Calculated properties

- amorphous SiO2 of ordinary density, built by bond switching, one Ne atom: r2SCAN+rVV10 (remark: the glass is a bond-switching model) solution energy at the lowest site (from the free gas, negative if bound, median over 5 cells) -0.15 eV, solution energy at the lowest site with zero-point energy (from the free gas, negative if bound, median over 5 cells) -0.14 eV
- porous organosilicate glass (SiCOH) with two methyl groups to three Si (modelled as Si27C18O45H54), one HCl molecule: rev-vdW-DF2 on r2SCAN+rVV10 geometries (remark: not checked against measurements; the glass is a bond-switching model) solution energy at the lowest site (from the free gas, negative if bound, median over 5 cells) -0.44 eV